[OFR2] Ca1 Fe1 N3 (space group Cmcm) (remark: doubtful: it includes the strain energy of another functional's geometry): formation energy = -0.52 eV/atom